DFT (PBE) run on Pt3ZnSO5 [Pm] finished: mean electron mass = 0.60 m_e
rVV10 run on Mo4SSe3Te4 [P3m1], neutral tellurium on the selenium site (site 2 of 3), 48-atom cell, from the pure elements finished: defect formation energy = 0.56 eV
PW91 run on Co3Ag(100) slab [I4/mmm], 5.5 Å film finished: density of states within about 0.2 eV of the Fermi level = 1.520 states/eV per atom, spin polarisation near the Fermi level = -78.26 %, largest spin moment on one atom = 1.910 μB
DFT (PBE) run on In2AlAs3(100) slab [I-4m2], 8.5 Å film finished: ionization energy = 4.99 eV